Computed values

We ran RPBE+D3 on KLaSi4 (space group Pmmm, #47) (ε_biax = +1% in the (100) plane) and found that its calculated energy band gap is 0.00 eV.
When Al4PSb3 (space group Amm2) (on the lattice of Ga4PSb3) is calculated with PBE, the calculated energy band gap is 0.33 eV.
When CuNiSn (space group I4/mmm, #139) is calculated with WC+SOC, the calculated energy band gap is 0.00 eV.
We ran GW (G₀W₀@PBE) on 1T-HfSe2 (space group P-3m1) and found that its calculated energy band gap is 0.89 eV. When it is measured, the band gap is 1.13 eV.
When YAgTe2 (space group P-42_1m, #113) is calculated with HSEsol, the calculated energy band gap is 1.46 eV.
When CuH4NiO4 (space group P-1) is calculated with rVV10, the calculated energy band gap is 0.30 eV.
When AgBiO2 (space group Pmc2_1, #26) (ε_biax = +1% in the (001) plane) is calculated with PBE+D3, the calculated energy band gap is 0.55 eV.
When Ge5SiN8 (space group R-3m, #166) (+3% biaxial strain in (0001), no Poisson relaxation) is calculated with HSE06@PBE, the calculated energy band gap is 2.52 eV.
We ran optB88-vdW on NaScHf2O6 (space group I-42m, #121) (P = 16 GPa) and found that its calculated energy band gap is 3.31 eV.
When CuNi3O4 (space group Fmmm, #69) is calculated with rev-vdW-DF2, the calculated energy band gap is 0.00 eV.
When CsZnBr3 (space group P63/mmc) is calculated with HSE06@PBE, the calculated energy band gap is 4.54 eV.
We ran HSE06 on RbFeF4 (rubidium iron tetrafluoride) (space group P4/mmm, #123) (ε_biax = +3% in the (001) plane) and found that its calculated energy band gap is 4.63 eV.